DFT results

Interstitial Zn at the core of the 30° Shockley partial dislocation with Al core atoms in Al1 Sb1 (space group F-43m) (Burgers vector 1/6⟨112⟩, line along ⟨110⟩, glide plane (111), core structure: glide set, with its core atoms paired along the line, one defect per 17.5 Å of line) was studied in DFT-r2SCAN (remark: this method missed its lab check in Si), where its dislocation binding energy for a Fermi level 0.14 eV above the valence band maximum, positive if attractive equals 1.24 eV and its dislocation binding energy for a Fermi level 1 eV above the valence band maximum, positive if attractive equals 0.43 eV. Within rev-vdW-DF2, AlCl3F on the Al/Ru-terminated (110) surface of RuAl is found to have an adsorbate net charge from Bader charge analysis of -0.77 e, an adsorption-induced work function shift Δφ for a surface area of 1.01 nm² per adsorbate of 0.52 eV and a wavenumber of the stiffest harmonic adsorbate mode of 630 cm^-1. Within r2SCAN on r2SCAN+rVV10 geometries, a freestanding (10-10)-oriented film of wurtzite ZnO (P63mc, 6 cation layers thick) (2x1 cell, bare film, Mg-doped at 1 Zn sites, cell area 34 Å², dopants at the surface cation sites) (remark: not checked against measurements) is found to have a solution energy (taking up rock-salt MgO and giving off wurtzite ZnO) of 0.206 eV per Mg and a doping-induced shift of the dopant-side vacuum level relative to the far-side vacuum level of 0.00 eV. the reaction H2O2* → 2 OH* on Ir(111) precovered with 1.9 hfac per nm² (1.61 nm² cell, hfac: hexafluoroacetylacetonate) was studied in rev-vdW-DF2 (remark: the saddle has no imaginary mode on a rigid slab; the saddle is mainly another motion than the bond's breaking), where its breaking O–O bond length in the transition state equals 1.50 Å, its net Bader charge of the adsorbate at the transition state equals 0.14 e and its change in forward activation energy on including zero-point energy equals -0.01 eV. A Cl atom (bonded to Cl, and to Ga of the surface) of intact adsorbed Cl2 on clean (10-10)-oriented GaN surface (surface coverage 1.01 nm⁻²) was studied in r2SCAN ΔSCF on r2SCAN+rVV10 geometries (remark: not checked against measurements; at best metastable, as a reacted form is lower), where its Cl 2p3/2 BE shift due to initial-state effects (reference: Cl attached to one Cl in an isolated Cl2 molecule) equals -0.16 eV. Within HSE06 on r2SCAN geometries, interstitial Li at the core of the 30° Shockley partial dislocation with In core atoms in In1 P1 (space group F-43m) (Burgers vector 1/6⟨112⟩, line along ⟨110⟩, glide plane (111), core structure: glide set, with its core atoms paired along the line, one defect per 16.7 Å of line) (remark: the same calculation in r2SCAN missed its lab check in Si; includes the potential of a charged line, which depends on the cell) is found to have an Eb to the dislocation (q = +1, Eb > 0 attractive) of 0.33 eV. Within HSE06 on r2SCAN geometries, an O atom (bonded to 2 Ga and 1 Zn; 3.75 Å from the defect) at an O vacancy holding one H (charge +1; as H on metal; the missing O was bonded to 4 Zn; nearest metals Zn at 2.0 Å, Zn at 2.0 Å, Zn at 2.9 Å, Zn at 2.9 Å and Zn at 3.3 Å) in amorphous 1:3:6 indium-gallium-zinc oxide (remark: such values missed their lab check; a learned potential made the glass) is found to have a C_Q (e²qQ/h) of ¹⁷O of 5.40 MHz. Within r2SCAN + Kubo-Greenwood on PBEsol geometries, W randomly substituted for Al in Al3 Sc1 (space group Pm-3m) (c = 5.8/100 per lattice site, or 8% relative to Al sites only, static ions, directional average) is found to have a residual electrical resistivity of 122 μΩ-cm and a ρ_res/c (c = defect concentration) of 21 μΩ cm per % of sites. a Ti monomer on Pt(100) was studied in RPBE (remark: the same calculation in r2SCAN+rVV10 missed its lab check on metal adatoms; the adatom is metastable, as it's lower once it enters or rearranges the surface), where its adsorption energy referenced to the isolated gas-phase atom (negative if bound) equals -7.252 eV. Within r2SCAN with half a core hole, an O atom (of a hydroxyl; neighbours In at 2.15 Å (which has 5 O), In at 2.34 Å (6 O), In at 2.52 Å (5 O); H at 0.978 Å; 0.98 Å from the defect) at interstitial H (charge +1; as a hydroxyl; nearest metals In at 2.6 Å, In at 2.7 Å, In at 2.8 Å, In at 2.9 Å and Ga at 3.1 Å) in amorphous 4:2:3 indium-gallium-zinc oxide (remark: such values missed their lab check; a learned potential made the glass) is found to have an O K-edge XANES onset shift (same atom, with defect minus without) of 2.38 eV and a shift of the intensity-weighted mean energy of the O K-edge absorption vs. the same atom with the defect absent of 1.29 eV. Within PBEsol (partly with r2SCAN force constants) + T-matrix and Boltzmann transport, the Mg_Hf defect in monoclinic HfO2 (space group P2_1/c) (charge state +1, 1 unpaired electron, free-carrier scattering neglected, defect concentration 1 × 10²⁰ cm⁻³) (remark: the same calculation in r2SCAN missed its lab check on dopants that give free carriers; leaves out scattering by the defect's spin or reorientation; the host's anharmonic force constants fit less well than usual; rough, as a distortion around the defect is nearly unstable) is found to have a mean phonon-defect scattering rate τ⁻¹ at 1.5 THz from the mass perturbation VM alone of 0.79 ns⁻¹, a mean phonon-defect scattering rate τ⁻¹ at 2 THz from the mass perturbation VM alone of 2.4 ns⁻¹, a mean phonon-defect scattering rate τ⁻¹ at 3 THz from the mass perturbation VM alone of 13 ns⁻¹, a mean phonon-defect scattering rate τ⁻¹ at 4 THz from the mass perturbation VM alone of 38 ns⁻¹, a mean phonon-defect scattering rate τ⁻¹ at 6 THz from the mass perturbation VM alone of 51 ns⁻¹ and a mean phonon-defect scattering rate τ⁻¹ at 8 THz from the mass perturbation VM alone of 19 ns⁻¹. the reaction MoCp(CO)(NO)* → MoCp(NO)* + CO* on Mo(111) was studied in harmonic transition-state theory on RPBE//rev-vdW-DF2 (remark: further bonds break past the saddle), where its base-10 logarithm of the per-site reverse rate constant in s⁻¹ at 300 °C and unit coverages equals 10.0. Within BEEF-vdW on rev-vdW-DF2 geometries, an ordered monolayer of the amine C18H39N (R-NH2 → RNH2*, R = octadecyl) on clean aluminum (111) surface (4.84 molecules/nm², 1 per cell) (remark: not checked against measurements) is found to have a substrate workfunction (WF) before SAM deposition of 4.32 eV. Within LAK on r2SCAN geometries, a Zn atom (bonded to 5 O; 3.43 Å from the defect) at an O vacancy holding one H (charge +1; as H on metal; the missing O was bonded to 1 In, 1 Ga and 2 Zn; nearest metals Zn at 1.8 Å, Zn at 1.9 Å, In at 2.2 Å, Ga at 2.3 Å and Zn at 3.4 Å) in amorphous In-Ga-Zn oxide (In:Ga:Zn = 2:1:3) (remark: such values missed their lab check; a learned potential made the glass) is found to have a QCC C_Q for Zn-67 of 26.3 MHz. A Si atom (bonded to 3 O at 1.61 to 1.65 Å and 1 Si at 2.52 Å; 1.3 Å from the defect's centre; 5.6 Å into the amorphous SiO2 from the other interface) at an O vacancy (charge 0; 5.6 Å into the amorphous SiO2 from the interface) in a stack of SiO2 on Si0.75Ge0.25(001) strained to Si was studied in HSE06 ΔSCF (remark: atoms' shifts narrowly missed their lab check; one small model of the interface; the alloy is an ordered stand-in; the frozen core made Si's shifts 12% too large in test molecules), where its ΔEB(Si 2p) relative to the same atom in the defect-free system equals -0.62 eV. a cluster of 3 Cu atoms on adsorbate-free Si(100) in the p(2×2) buckled-dimer reconstruction (best structure from the search, no reaction with the substrate) was studied in rev-vdW-DF2 (remark: the same calculation in r2SCAN+rVV10 missed its lab check; may include a change of the surface itself; an atom lies within the surface; includes the cost of raising sunken adatoms to the surface; the intact adatom is only metastable), where its energy per atom to break the cluster up completely into isolated adatoms on the surface equals 0.17 eV and its adatom detachment energy (one atom, final state an isolated adatom) equals 0.40 eV.